Relaxed structures from a DFT study of interstitial Cl near the interface of SiO2 on Si3N4

They can include metastable forms and reference structures, such as a clean host or a free molecule. Learned potentials proposed many of the starting structures, and made any amorphous part.

A periodic cell (ClH11N81O75Si97, charge +2, net moment 1 μB), relaxed in r2SCAN:
265
Lattice="11.3 0 0 0 11.3 0 0.0291 0.0511 25.4063" pbc="T T T"
O 6.328 10.145 0.14
Si 6.892 8.621 0.199
N 1.789 6.482 0.322
Si 3.221 9.742 0.293
O 8.969 5.899 0.371
O 10.487 10.597 0.354
N 10.718 7.908 0.452
Si 9.649 2.231 0.68
O 4.978 5.953 0.823
N 4.195 8.376 0.809
N 1.684 9.283 0.877
O 11.086 2.944 0.957
Si 1.155 2.007 1.065
Si 6.081 4.808 1.103
N 3.786 11.15 1.092
N 8.31 3.076 1.261
Si 3.463 3.826 1.329
Si 5.517 10.912 1.269
Si 10.015 6.622 1.37
N 6.258 1.046 1.611
O 2.545 2.541 1.706
N 5.068 3.523 1.76
N 6.665 7.977 1.817
N 9.272 0.869 1.89
Si 1.536 6.145 1.939
Si 10.627 11.115 1.899
N 11.21 5.526 1.986
Si 7.77 1.586 2.059
N 0.667 0.89 2.248
N 2.714 4.975 2.339
Si 5.056 8.42 2.342
N 7.104 5.275 2.441
Si 1.318 9.2 2.568
Si 5.517 2.158 2.726
Si 8.036 3.877 2.748
N 5.222 10.051 2.8
Si 7.417 6.916 2.912
N 9.16 7.076 2.922
H 10.293 9.038 2.915
N 10.995 9.77 2.887
Si 3.772 11.016 2.88
N 1.502 7.548 3.07
N 7.086 2.549 3.402
Si 10.988 4.634 3.425
H 3.649 6.892 3.433
N 2.396 10.187 3.517
N 4.314 1.26 3.645
N 9.478 3.895 3.702
N 4.457 7.454 3.661
H 9.703 1.49 3.836
Si 0.704 1.719 3.841
N 0.879 3.453 3.766
Si 2.393 4.258 3.85
N 10.456 1.351 4.495
Si 9.702 6.747 4.547
N 11.189 6.002 4.649
N 6.874 7.253 4.607
N 2.45 5.685 4.744
Si 1.368 6.929 4.707
N 1.95 1.157 4.923
N 3.44 3.526 5.006
Si 3.53 1.856 5.105
Si 5.26 7.122 5.121
Si 1.891 10.728 5.085
H 7.407 2.393 5.19
N 8.554 5.521 5.301
Si 9.054 3.89 5.394
N 0.337 10.398 5.682
Si 10.292 0.308 5.779
N 9.282 7.793 5.865
N 8.049 2.656 5.953
Si 3.302 4.973 5.975
Si 7.827 6.852 5.995
N 4.874 5.662 6.059
N 1.849 7.708 6.214
N 3.087 10.151 6.23
H 10.92 4.91 6.275
N 8.925 10.685 6.282
H 5.555 10.583 6.467
N 10.21 4.253 6.604
N 5.051 8.205 6.559
N 4.201 1.518 6.681
Si 3.315 8.542 6.78
Si 9.326 9.103 6.913
Si 4.29 11.125 6.992
N 10.751 0.862 7.303
N 2.283 5.176 7.381
N 7.014 6.554 7.45
Si 0.375 10.648 7.383
Si 5.808 5.256 7.48
Si 7.461 2.472 7.553
N 6.064 3.537 7.652
Si 1.822 6.795 7.739
N 7.717 9.162 7.763
Si 7.998 10.909 7.77
N 6.797 0.86 7.921
Si 6.387 8.126 7.948
N 10.773 9.298 7.964
Si 4.667 2.539 8.094
N 1.642 0.218 8.16
N 0.559 3.189 8.238
Si 10.229 3.817 8.262
N 3.195 7.693 8.311
Si 0.531 1.504 8.41
N 8.921 2.728 8.502
Si 1.955 4.075 8.645
N 4.222 10.837 8.711
N 3.251 3.079 8.876
N 4.902 5.543 8.874
N 0.602 6.961 8.943
N 8.893 11.188 9.203
Si 5.668 0.369 9.258
Si 0.249 8.616 9.317
Si 4.309 7.016 9.484
N 5.628 8.148 9.504
Si 2.605 10.977 9.458
Si 9.407 1.489 9.618
N 10.195 4.913 9.561
H 5.223 4.957 9.639
N 5.096 1.863 9.707
N 1.724 9.531 9.866
N 11.103 1.316 9.974
H 9.35 4.888 10.116
N 1.691 4.821 10.174
Si 0.242 5.756 10.218
N 6.484 10.647 10.3
Si 3.57 2.303 10.438
N 2.419 1 10.678
Si 8.063 11.191 10.705
N 10.915 8.697 10.898
Si 5.87 9.158 10.895
N 8.44 1.597 11.002
N 3.845 6.499 11.049
H 8.793 7.085 11.041
Si 0.648 0.88 11.4
Si 2.914 5.017 11.376
Si 1.19 9.214 11.484
N 3.677 3.486 11.714
N 11.155 6.266 11.837
Si 9.963 7.566 11.788
O 7.056 8.755 11.95
N 4.46 9.191 11.926
N 8.714 10.768 12.25
Si 3.768 7.647 12.348
N 0.965 10.686 12.274
N 2.034 8.004 12.4
Si 9.085 1.185 12.523
N 10.789 1.609 12.603
O 2.208 5.405 12.79
O 5.612 4.758 12.931
Si 1.139 6.613 12.952
Si 7.448 9.951 13.038
N 6.096 11.075 13.04
Si 4.544 3.553 13.277
N 9.62 8.183 13.34
Si 4.614 10.266 13.346
O 3.266 11.153 13.53
O 5.419 2.251 13.591
H 10.214 8.976 13.565
O 8.046 1.645 13.7
N 4.663 7.062 13.759
Si 1.708 10.756 13.818
Si 6.027 5.973 13.926
O 7.469 6.772 13.891
Si 6.51 1.154 13.984
Si 0.123 1.898 14.152
O 1.229 3.064 14.17
O 0.823 6.882 14.521
O 0.892 0.553 14.634
O 3.613 3.76 14.624
Si 8.422 7.951 14.552
O 1.54 9.413 14.662
N 7.576 9.454 14.677
N 4.85 9.556 14.914
O 10.263 2.211 15.203
O 6.22 5.168 15.328
Si 4.522 7.924 15.262
Si 2.258 3.285 15.426
O 6.382 0.535 15.491
Si 1.533 8.015 15.467
Si 6.287 10.194 15.669
O 3.052 7.614 15.834
O 9.131 7.772 15.983
O 2.438 1.86 16.232
O 5.652 7.409 16.327
O 1.516 4.347 16.447
Si 6.345 5.975 16.728
Si 10.232 1.993 16.805
O 10.507 5.787 16.823
O 0.809 8.235 16.876
O 8.737 1.538 17.141
O 0.088 0.966 17.249
Si 9.32 6.79 17.258
O 6.158 9.951 17.27
Si 1.693 0.892 17.366
Si 0.204 4.653 17.404
O 7.833 6.114 17.357
O 1.978 10.569 17.458
O 10.562 3.362 17.56
O 5.456 5.141 17.744
Si 1.204 9.264 18.084
O 4.664 2.786 18.358
Si 7.954 1.795 18.525
O 7.257 3.258 18.554
Si 5.83 10.763 18.647
O 6.825 0.702 18.72
O 2.256 1.566 18.73
Si 5.779 3.906 18.722
O 9.715 7.506 18.674
O 11.069 9.747 18.663
O 4.37 0.145 18.772
O 0.603 5.087 18.894
Si 3.822 1.633 19.129
O 2.038 8.394 19.201
Si 10.007 8.875 19.523
O 9.033 1.525 19.688
O 8.563 9.547 19.764
O 6.037 9.829 19.963
O 5.705 4.603 20.175
O 3.78 6.53 20.184
Si 0.717 4.922 20.494
Si 2.457 7.445 20.469
O 3.933 2.096 20.674
O 1.834 3.775 20.724
O 1.279 6.401 20.943
Si 7.391 9.812 20.859
O 10.697 8.866 21.006
Si 4.788 5.593 21.062
Si 8.969 0.993 21.21
O 10.635 4.41 21.242
O 10.309 0.155 21.535
Si 3.128 3.215 21.51
O 7.713 11.282 21.506
O 2.861 8.43 21.713
O 8.912 2.377 22.047
O 3.965 4.529 21.98
O 5.719 6.552 21.954
O 7.301 8.666 22.015
Si 10.903 10.071 22.095
O 1.185 10.342 22.36
Si 10.012 3.492 22.463
O 2.648 2.421 22.815
Si 6.763 7.376 22.845
Cl 10.376 6.774 22.926
Si 2.215 9.242 22.937
O 11.249 2.636 23.045
O 7.975 6.353 23.267
O 10.176 9.652 23.482
Si 1.392 2.894 23.675
O 9.267 4.209 23.743
O 1.444 4.576 23.76
O 1.283 8.211 23.794
O 3.669 6.536 24
O 3.257 9.831 24.055
N 6.101 7.773 24.384
Si 8.296 5.279 24.461
Si 2.53 5.486 24.558
H 9.567 1.725 24.746
O 1.509 1.849 24.924
Si 9.97 9.302 25.035
O 6.877 4.727 25.062
Si 4.688 7.167 25.123
O 3.364 4.241 25.194
O 8.453 8.864 25.251
Si 1.072 8.01 25.374

A periodic cell (ClH11N81O75Si97, charge +1, net moment 2 μB), relaxed in r2SCAN:
265
Lattice="11.3 0 0 0 11.3 0 0.0291 0.0511 25.4063" pbc="T T T"
O 6.326 10.138 0.147
Si 6.888 8.615 0.215
N 1.786 6.477 0.325
Si 3.222 9.733 0.306
O 8.973 5.895 0.369
N 10.713 7.9 0.449
O 10.483 10.592 0.354
Si 9.644 2.222 0.683
O 4.979 5.942 0.823
N 4.193 8.367 0.821
O 11.085 2.934 0.941
N 1.68 9.279 0.878
Si 1.154 1.999 1.064
Si 6.084 4.8 1.11
N 3.785 11.143 1.098
N 8.31 3.074 1.263
Si 3.463 3.819 1.331
Si 5.516 10.904 1.28
Si 10.013 6.617 1.382
N 6.257 1.041 1.612
O 2.548 2.53 1.696
N 5.069 3.514 1.758
N 6.661 7.968 1.824
N 9.267 0.862 1.882
Si 1.535 6.141 1.948
Si 10.624 11.11 1.904
N 11.209 5.518 1.985
Si 7.767 1.583 2.062
N 0.665 0.883 2.243
N 2.71 4.965 2.334
N 7.108 5.269 2.439
Si 5.052 8.411 2.366
Si 1.319 9.195 2.575
Si 5.515 2.152 2.734
Si 8.039 3.874 2.756
N 5.224 10.046 2.806
Si 7.414 6.91 2.931
N 9.161 7.074 2.922
H 10.29 9.033 2.926
N 10.993 9.763 2.883
Si 3.772 11.01 2.893
N 1.5 7.544 3.067
N 7.085 2.544 3.402
Si 10.989 4.633 3.433
H 3.696 6.839 3.457
N 2.394 10.182 3.519
N 4.314 1.254 3.649
N 9.48 3.886 3.707
N 4.459 7.46 3.688
Si 0.705 1.711 3.844
N 0.876 3.444 3.756
H 9.692 1.536 3.869
Si 2.391 4.25 3.852
N 10.459 1.335 4.49
N 11.194 6.002 4.644
Si 9.706 6.748 4.554
N 6.883 7.249 4.607
N 2.453 5.677 4.734
Si 1.382 6.929 4.715
N 1.951 1.148 4.918
N 3.437 3.52 4.995
Si 3.525 1.857 5.114
Si 1.899 10.716 5.101
H 7.402 2.403 5.203
Si 5.267 7.16 5.173
N 8.558 5.526 5.288
Si 9.056 3.899 5.404
N 0.336 10.399 5.683
Si 10.292 0.303 5.785
N 9.289 7.793 5.868
N 8.051 2.663 5.959
Si 3.321 4.977 5.968
N 4.887 5.643 6.043
Si 7.831 6.848 5.999
N 1.871 7.71 6.204
N 3.09 10.147 6.237
H 10.932 4.899 6.284
N 8.924 10.685 6.281
H 5.564 10.669 6.432
N 5.095 8.261 6.541
N 10.219 4.244 6.604
N 4.184 1.534 6.69
Si 3.376 8.526 6.786
Si 9.316 9.102 6.922
Si 4.293 11.133 6.979
N 10.751 0.863 7.305
N 2.281 5.174 7.37
N 7.017 6.551 7.444
Si 0.378 10.647 7.385
Si 5.802 5.261 7.467
Si 7.459 2.477 7.561
N 6.068 3.537 7.661
Si 1.839 6.807 7.737
N 7.712 9.161 7.761
Si 7.988 10.903 7.765
N 6.799 0.867 7.93
Si 6.34 8.142 7.881
N 10.772 9.302 7.965
Si 4.668 2.547 8.098
N 1.644 0.223 8.157
N 0.565 3.186 8.247
Si 10.235 3.813 8.26
N 3.188 7.692 8.314
Si 0.535 1.504 8.409
N 8.925 2.729 8.504
Si 1.96 4.081 8.636
N 4.224 10.843 8.705
N 3.249 3.08 8.883
N 4.903 5.538 8.873
N 0.598 6.965 8.939
N 8.893 11.185 9.198
Si 5.665 0.373 9.255
Si 0.251 8.618 9.315
Si 4.3 7.02 9.458
N 5.621 8.152 9.479
Si 2.604 10.973 9.451
Si 9.408 1.485 9.609
N 10.201 4.907 9.561
H 5.265 4.982 9.64
N 5.095 1.865 9.716
N 1.704 9.551 9.875
N 11.101 1.312 9.974
H 9.346 4.903 10.101
N 1.694 4.827 10.169
Si 0.245 5.762 10.205
N 6.48 10.65 10.301
Si 3.567 2.302 10.435
N 2.418 0.998 10.682
Si 8.061 11.188 10.693
N 10.905 8.697 10.897
Si 5.869 9.148 10.865
N 8.44 1.594 10.997
N 3.849 6.502 11.04
H 8.789 7.071 11.047
Si 0.653 0.876 11.391
Si 2.919 5.025 11.363
Si 1.178 9.221 11.479
N 3.673 3.487 11.716
N 11.157 6.261 11.835
Si 9.966 7.559 11.779
O 7.048 8.752 11.941
N 4.463 9.19 11.918
N 8.71 10.766 12.245
Si 3.763 7.649 12.33
N 0.95 10.687 12.283
N 2.031 8.014 12.404
Si 9.083 1.182 12.514
N 10.786 1.608 12.602
O 2.216 5.412 12.785
O 5.616 4.753 12.931
Si 1.141 6.616 12.941
Si 7.44 9.949 13.021
N 6.09 11.076 13.04
Si 4.539 3.553 13.267
N 9.622 8.177 13.336
Si 4.61 10.261 13.331
H 10.203 8.984 13.544
O 3.261 11.145 13.533
O 5.414 2.253 13.598
O 8.045 1.643 13.696
N 4.662 7.063 13.754
Si 1.701 10.754 13.816
Si 6.023 5.975 13.919
O 7.469 6.769 13.894
Si 6.508 1.154 13.977
Si 0.121 1.897 14.145
O 1.222 3.069 14.172
O 0.825 6.877 14.517
Si 8.422 7.954 14.54
O 0.899 0.561 14.639
O 3.612 3.762 14.624
O 1.524 9.42 14.676
N 7.574 9.454 14.666
N 4.848 9.556 14.909
O 10.265 2.212 15.204
O 6.215 5.172 15.326
Si 4.521 7.925 15.251
Si 2.257 3.289 15.419
O 6.384 0.537 15.488
Si 1.531 8.013 15.459
Si 6.286 10.195 15.654
O 3.051 7.619 15.829
O 9.125 7.777 15.98
O 2.439 1.868 16.235
O 5.643 7.411 16.33
O 1.515 4.35 16.447
Si 6.341 5.98 16.722
Si 10.236 1.994 16.803
O 10.5 5.786 16.821
O 0.813 8.226 16.877
O 8.741 1.539 17.143
O 0.089 0.967 17.254
Si 9.315 6.795 17.252
O 6.164 9.953 17.261
Si 1.695 0.892 17.36
Si 0.202 4.656 17.399
O 7.828 6.118 17.356
O 1.978 10.568 17.457
O 10.563 3.362 17.562
O 5.46 5.14 17.744
Si 1.206 9.259 18.078
O 4.67 2.785 18.36
Si 7.959 1.793 18.526
O 7.262 3.257 18.561
Si 5.836 10.761 18.637
O 6.829 0.701 18.72
O 2.26 1.561 18.728
Si 5.784 3.908 18.722
O 9.714 7.506 18.671
O 11.07 9.743 18.66
O 4.376 0.144 18.768
O 0.598 5.093 18.89
Si 3.826 1.631 19.126
O 2.04 8.396 19.202
Si 10.01 8.873 19.522
O 9.037 1.518 19.688
O 8.567 9.544 19.767
O 6.042 9.827 19.955
O 5.707 4.606 20.175
O 3.78 6.532 20.186
Si 0.717 4.921 20.489
Si 2.456 7.447 20.472
O 3.934 2.094 20.671
O 1.838 3.777 20.71
O 1.279 6.4 20.94
Si 7.39 9.808 20.86
O 10.702 8.866 21.004
Si 4.789 5.594 21.064
Si 8.972 0.988 21.212
O 10.636 4.403 21.236
O 10.309 0.148 21.54
Si 3.126 3.214 21.506
O 7.713 11.279 21.504
O 2.858 8.428 21.717
O 8.914 2.374 22.044
O 3.965 4.526 21.976
O 5.72 6.552 21.956
O 7.295 8.663 22.015
Si 10.903 10.064 22.103
O 1.185 10.336 22.367
Si 10.013 3.492 22.464
O 2.642 2.42 22.806
Cl 10.364 6.772 22.908
Si 6.759 7.376 22.856
Si 2.214 9.235 22.949
O 11.252 2.638 23.042
O 7.973 6.352 23.271
O 10.172 9.644 23.484
Si 1.393 2.894 23.679
O 9.263 4.212 23.735
O 1.447 4.575 23.756
O 1.28 8.204 23.797
O 3.669 6.532 24.005
O 3.259 9.821 24.062
N 6.097 7.771 24.39
Si 8.295 5.277 24.468
Si 2.529 5.484 24.568
H 9.554 1.727 24.745
O 1.512 1.844 24.919
Si 9.966 9.295 25.043
O 6.876 4.722 25.061
Si 4.686 7.162 25.135
O 3.361 4.234 25.193
O 8.446 8.858 25.246
Si 1.069 8.006 25.381

A periodic cell (ClH11N81O75Si97, charge +1), relaxed in r2SCAN:
265
Lattice="11.3 0 0 0 11.3 0 0.0291 0.0511 25.4063" pbc="T T T"
N 10.731 7.743 0.047
Si 6.892 8.626 0.226
O 6.346 10.154 0.155
N 1.826 6.464 0.323
Si 3.245 9.78 0.292
O 10.546 10.545 0.327
O 8.851 5.909 0.413
Si 9.631 2.226 0.677
O 4.98 5.955 0.845
N 4.19 8.391 0.795
O 11.091 2.908 0.919
N 1.682 9.28 0.872
Si 1.156 1.97 1.048
Si 6.074 4.798 1.145
N 3.793 11.163 1.112
N 8.329 3.087 1.309
Si 3.464 3.79 1.343
Si 5.53 10.917 1.295
Si 9.928 6.512 1.441
N 6.267 1.052 1.625
O 2.55 2.498 1.676
N 9.246 0.822 1.8
N 5.064 3.513 1.792
N 6.651 7.967 1.812
Si 1.525 6.12 1.943
Si 10.611 11.105 1.901
N 11.19 5.486 1.96
Si 7.781 1.589 2.086
N 0.673 0.846 2.215
N 2.682 4.934 2.325
Si 5.044 8.415 2.364
N 7.095 5.272 2.467
Si 1.333 9.176 2.584
Si 5.522 2.147 2.761
Si 8.036 3.882 2.819
N 10.987 9.704 2.802
N 5.227 10.048 2.804
N 9.153 7.105 2.888
Si 3.778 11.01 2.909
Si 7.38 6.923 2.963
N 1.481 7.52 3.048
H 10.274 9.038 3.065
N 7.088 2.535 3.427
H 3.665 6.843 3.444
Si 10.982 4.597 3.454
N 2.399 10.164 3.518
N 4.319 1.247 3.661
N 0.875 3.408 3.737
N 9.494 3.844 3.744
N 4.421 7.471 3.67
Si 0.708 1.674 3.832
Si 2.381 4.228 3.859
H 9.727 1.874 4.113
N 10.454 1.246 4.423
N 11.177 5.989 4.608
Si 9.674 6.715 4.55
N 6.834 7.392 4.582
N 2.436 5.661 4.724
Si 1.363 6.909 4.721
N 1.96 1.127 4.9
N 3.433 3.512 4.996
Si 3.524 1.85 5.128
N 8.451 5.563 5.107
Si 1.897 10.702 5.109
H 7.423 2.459 5.222
Si 5.247 7.205 5.161
Si 9.036 4.025 5.473
N 0.325 10.394 5.661
Si 10.28 0.3 5.783
N 9.284 7.784 5.841
Si 7.796 6.854 5.927
N 8.076 2.712 5.972
Si 3.319 4.98 5.967
N 4.882 5.655 6.014
N 1.857 7.694 6.203
N 3.081 10.136 6.239
N 8.919 10.676 6.278
H 10.871 4.999 6.394
H 5.558 10.672 6.413
N 5.07 8.269 6.553
N 4.177 1.528 6.698
N 10.179 4.311 6.666
Si 3.361 8.516 6.802
Si 9.305 9.083 6.906
Si 4.292 11.124 6.979
N 10.751 0.853 7.301
N 2.283 5.163 7.369
Si 5.803 5.264 7.438
N 7.015 6.549 7.397
Si 0.367 10.635 7.376
Si 7.477 2.482 7.565
N 6.07 3.537 7.653
Si 1.827 6.787 7.745
N 7.706 9.152 7.751
Si 7.987 10.893 7.763
N 6.803 0.864 7.923
Si 6.337 8.13 7.867
N 10.77 9.284 7.952
N 1.64 0.201 8.148
Si 4.681 2.546 8.104
N 0.594 3.154 8.271
Si 10.26 3.791 8.259
N 3.168 7.683 8.323
Si 0.539 1.49 8.415
N 8.937 2.707 8.513
Si 1.964 4.06 8.64
N 4.225 10.835 8.703
N 4.908 5.543 8.849
N 3.274 3.088 8.894
N 0.581 6.946 8.941
Si 5.671 0.365 9.25
N 8.889 11.165 9.199
Si 0.243 8.603 9.311
Si 2.601 10.961 9.445
Si 4.3 7.013 9.451
N 5.621 8.145 9.471
Si 9.41 1.465 9.609
N 10.222 4.854 9.601
H 5.274 4.98 9.611
N 5.105 1.855 9.72
N 1.699 9.541 9.876
N 11.095 1.269 9.976
N 1.712 4.83 10.17
H 9.379 4.815 10.155
Si 0.247 5.737 10.215
N 6.48 10.642 10.303
Si 3.575 2.294 10.435
N 2.42 0.989 10.675
Si 8.063 11.175 10.693
N 10.901 8.686 10.897
Si 5.871 9.138 10.857
N 8.44 1.579 10.999
N 3.864 6.497 11.041
H 8.792 7.05 11.053
Si 0.652 0.866 11.386
Si 2.929 5.02 11.363
Si 1.172 9.214 11.478
N 3.675 3.476 11.726
N 11.165 6.252 11.845
Si 9.969 7.543 11.779
O 7.045 8.745 11.944
N 4.466 9.186 11.917
N 8.713 10.757 12.25
Si 3.765 7.646 12.325
N 0.945 10.681 12.286
N 2.034 8.013 12.409
Si 9.086 1.174 12.513
N 10.789 1.611 12.606
O 2.232 5.413 12.789
O 5.614 4.748 12.94
Si 1.149 6.611 12.943
Si 7.439 9.944 13.019
N 6.092 11.076 13.043
Si 4.536 3.548 13.274
N 9.623 8.169 13.335
Si 4.611 10.26 13.324
H 10.192 8.987 13.53
O 3.261 11.143 13.53
O 5.415 2.253 13.619
O 8.051 1.638 13.7
N 4.662 7.064 13.758
Si 1.699 10.759 13.812
Si 6.018 5.973 13.921
O 7.468 6.759 13.902
Si 6.513 1.152 13.98
Si 0.127 1.915 14.142
O 1.212 3.103 14.195
O 0.832 6.875 14.522
Si 8.422 7.949 14.535
O 0.916 0.583 14.634
O 3.613 3.768 14.637
O 1.514 9.432 14.685
N 7.573 9.448 14.667
N 4.846 9.562 14.909
O 10.277 2.235 15.211
Si 4.519 7.931 15.249
O 6.201 5.174 15.335
Si 2.256 3.311 15.434
O 6.393 0.535 15.493
Si 1.53 8.019 15.455
Si 6.287 10.194 15.652
O 3.05 7.631 15.836
O 9.126 7.769 15.978
O 2.433 1.885 16.245
O 5.641 7.423 16.334
O 1.53 4.365 16.494
Si 6.33 5.99 16.721
Si 10.243 2.01 16.804
O 10.496 5.773 16.832
O 0.81 8.231 16.878
O 8.738 1.573 17.129
Si 9.307 6.783 17.242
O 0.078 0.961 17.254
O 6.162 9.961 17.267
Si 1.686 0.903 17.355
Si 0.21 4.667 17.436
O 7.821 6.113 17.357
O 1.976 10.58 17.454
O 10.594 3.356 17.6
O 5.446 5.167 17.756
Si 1.209 9.27 18.067
O 4.665 2.8 18.347
Si 7.953 1.819 18.508
O 7.252 3.279 18.555
Si 5.84 10.777 18.636
O 6.834 0.718 18.716
O 2.25 1.566 18.729
Si 5.773 3.925 18.718
O 9.703 7.495 18.665
O 11.078 9.737 18.682
O 4.38 0.161 18.779
O 0.555 5.139 18.94
Si 3.818 1.648 19.114
O 2.058 8.425 19.193
Si 10.008 8.851 19.513
O 9.039 1.552 19.667
O 8.581 9.547 19.778
O 6.056 9.857 19.966
O 5.701 4.611 20.179
O 3.782 6.545 20.162
Si 0.719 5.013 20.54
Si 2.496 7.502 20.466
O 3.914 2.136 20.653
O 1.795 3.822 20.751
Si 7.405 9.826 20.867
O 1.308 6.483 20.982
O 10.694 8.796 21.011
Si 4.785 5.613 21.053
Si 9.001 1.014 21.183
O 10.647 4.609 21.392
O 10.344 0.152 21.462
Si 3.108 3.244 21.499
O 7.752 11.299 21.507
O 2.963 8.523 21.667
O 5.692 6.598 21.936
O 8.961 2.408 22.015
O 3.949 4.556 21.97
O 7.306 8.68 22.026
Si 10.934 10.065 22.017
O 1.205 10.352 22.313
Si 10.019 3.541 22.494
O 2.649 2.421 22.793
Si 6.755 7.378 22.848
Si 2.323 9.338 22.897
O 11.26 2.667 23.034
O 7.929 6.323 23.241
O 10.153 9.655 23.385
Si 1.406 2.886 23.677
O 9.257 4.241 23.765
O 1.48 4.565 23.773
O 1.481 8.268 23.77
O 3.708 6.516 24.01
Cl 10.612 6.794 23.964
O 3.308 9.964 24.045
N 6.114 7.787 24.392
Si 8.221 5.28 24.457
Si 2.585 5.455 24.57
H 9.521 1.778 24.719
O 1.514 1.816 24.898
Si 9.936 9.38 24.931
O 6.833 4.689 25.075
Si 4.712 7.167 25.144
O 3.406 4.208 25.198
Si 1.238 8.018 25.319
O 8.476 8.875 25.281
